DFT results

At the DFT (r2SCAN) level, a (110)-oriented tetragonal BaAl3Si surface (space group I4mm) shows an electron work function of 3.40 eV.
At the r2SCAN+rVV10 level, rock salt hafnium monocarbide shows a heat of formation of -1.12 eV atom⁻¹. When it is measured, the formation enthalpy is -230.3 kJ/mol (B1, 298 K).
According to DFT (r2SCAN), a (10-10)-oriented rhombohedral Gd3Pd4 surface (space group R-3) has an electron work function of 3.10 eV.
According to DFT (r2SCAN), tetragonal lanthanum orthovanadate (space group I41/amd) has a magnetic moment per atom of 0.00 μB/atom.
At the HSE06, on the structure from r2SCAN level, CaGeO3 wollastonite (space group P-1) shows an optical dielectric constant ε_∞ calculated with HSE06 of 2.84.
At the DFT (r2SCAN) level, MoSi (space group P213) shows a phonon-limited resistivity at 300 K along the most conductive direction (r2SCAN) of 85.90 micro-ohm cm, a ratio of the largest to the smallest principal resistivity calculated with r2SCAN of 1.00, an electrical resistivity due to phonon scattering at 77 K, calculated with Ziman's formula and the r2SCAN functional of 14.28 micro-ohm cm, a temperature coefficient of the phonon-limited resistivity at 300 K in r2SCAN of 0.362 % per K, a r2SCAN Drude scattering time τ at 300 K of 3.8 fs and a ħω_p (r²SCAN) of 3.86 eV.
According to DFT (r2SCAN), the (101) surface of Sr2Zn3As2O2 (space group I4/mmm) has a specific surface energy of 0.88 J/m^2.
At the DFT (r2SCAN) level, orthorhombic ZrSb (space group Cmcm) shows a ρ of 7.43 g/cc, an energy relative to the most stable decomposition products of -47 meV per atom, a cohesive energy of the solid of 4.92 eV atom⁻¹ and a N(E_F) of 0.62 per eV per atom.
At the DFT (r2SCAN) level, Zr2PtAl3 (space group R-3m) shows a heat of formation of -0.89 eV atom⁻¹.
According to DFT (r2SCAN), trigonal Hg2Tl7 (space group P-3m1) has a magnetic moment per atom of 0.00 μB/atom.
According to DFT (r2SCAN), a (10-1)-oriented monoclinic Ta6Mo surface (space group C2/m) has a specific surface energy of 2.80 J/m^2.
At the r2SCAN with spin-orbit coupling, by independent particles and with the shift to HSE06's gap, where absorption reaches 1 per μm level, tetragonal Tl2SnTeSe4 (space group I4/mcm) (gap: HSE06, wavelength: 589, thickness: 500) shows a photon energy at α = 1 × 10⁴ cm⁻¹ including spin-orbit coupling (SOC) of 0.70 eV.
At the DFT (r2SCAN) level, orthorhombic NpIrSn (space group Amm2) shows a mean atomic volume of 21.6 Å3/atom.
At the DFT (r2SCAN) level, the (0001) surface of Li6ZnGe2 (space group P3m1) shows a specific surface energy of 0.54 J/m^2.
At the DFT (r2SCAN) level, Ag4Zn3Al2 (space group P-1) shows a mean atomic volume of 15.7 Å3/atom.
At the r2SCAN+rVV10 level, a (021)-oriented orthorhombic Ru5Rh3 surface (space group Pmm2) shows a specific surface energy of 3.26 J/m^2.
According to r2SCAN+U, triclinic Sr12Co10O27 (space group P1) has a heat of formation of -2.15 eV atom⁻¹.
According to DFT (r2SCAN), trigonal Pt5Ag (space group P-3m1) (remark: the magnetic order is undecided) has a maximum local moment m_max of 0.24 Bohr magnetons, a J_s of 0.11 T, a magnitude of the spin polarisation P at the Fermi energy of 20 % and an energy of the lowest non-ferromagnetic order relative to the ferromagnetic state of 1 meV per magnetic atom.
At the r2SCAN+D4 level, cubic molybdenum(VI) fluoride (space group Im-3m) shows a magnetic moment per atom of 0.00 μB/atom.
At the r2SCAN+U level, Li3CrV4O8 (space group C2/m) shows a bulk elastic modulus of 155 GPa.
At the DFT (r2SCAN) level, Ba3Nb16O23 (space group Cmmm) shows a mean atomic volume of 13.0 Å3/atom.
At the DFT (r2SCAN) level, kotulskite (palladium monotelluride) shows a ratio of the two largest principal plasma energies (smaller/larger) of 0.76, an α_sol (flat surface) of 25 %, a luminous transmittance in daylight (10 nm film) of 35 %, a Q_LSP (−ε′/ε″) at 633 nm of 1.12, a reflectance (633 nm) of 75 % and a variation of reflectance R with polarisation at 633 nm of 11 points.
According to r2SCAN+U, trigonal Ba2AlV2F11 (space group P32) has an average sound velocity v_m of 2.49 km/s, a fastest elastic wave speed in any crystal direction of 4.95 km/s, a minimum sound velocity over all directions of 1.86 km/s, a longitudinal acoustic impedance of the polycrystalline aggregate of 20.1 MRayl and an amorphous limit of the lattice thermal conductivity at 300 K from the Cahill model of 0.79 W/(m·K).
At the DD-RSH-CAM with spin-orbit coupling level, zinc blende ZnTe shows a calculated smallest vertical gap relative to the band gap E_g, both from DD-RSH-CAM of 0.00 eV.
At the r2SCAN+U level, Pr2NiZrO6 (space group P21/c) shows a mean free path at which the normalized cumulative κ_ph reaches 0.5 at 300 K in r²SCAN+U BTE calculations of 52.5 nm and a relative weight of four-phonon processes in the scattering of heat-conducting phonons at 300 K (r2SCAN+U Boltzmann transport) of 6.0 %.
According to DFT (r2SCAN), Mg2Au6Ga (space group P42/mnm) has a ρ of 14.04 g/cc, an energy relative to the most stable decomposition products of 24 meV per atom, a cohesive energy of the solid of 3.35 eV atom⁻¹ and a N(E_F) of 0.22 per eV per atom.
According to DFT (r2SCAN), the (112) surface of VFe14Al (space group Cmmm) has a specific surface energy of 2.64 J/m^2.
According to hybrid DFT (HSE06), trigonal thulium oxysulfide (space group P-3m1) has an a-axis lattice thermal conductivity at 300 K (BTE, HSE06) of 16.64 W/(m·K), a lattice thermal conductivity along the b axis at 300 K from the Boltzmann transport equation with HSE06 of 16.64 W/(m·K), a κ_L,c (300 K, BTE, HSE06) of 10.77 W/(m·K), a thermal-conductivity-weighted median phonon mean free path at 300 K from HSE06 BTE calculations of 52.0 nm, an average isotopically pure lattice thermal conductivity at 300 K (BTE, HSE06) of 14.72 W/(m·K) and a 4ph share of the total scattering rate of heat-carrying phonons at 300 K (HSE06 phonon BTE) of 4.3 %.
According to hybrid DFT (HSE06), orthorhombic La3InTe6 (space group Pnnm) has a calculated smallest direct gap of 0.84 eV and a calculated electronic band gap E_g with SOC included of 0.59 eV.
At the DFT-PBEsol level, double perovskite lanthanum zinc titanate shows a magnetic moment per atom of 0.00 μB/atom.
At the DFT (r2SCAN) level, wurtzite gallium(III) phosphide (space group P63mc) shows a heat of formation of -0.52 eV atom⁻¹. Experiment gives GaP (cubic, F-43m) a formation enthalpy of -102 kJ/mol.
At the PBEsol with the coupling to phonons level, tetragonal Sc2Ni2In (space group P4/mbm) shows a Sommerfeld coefficient of 7.70 mJ/(mol K²).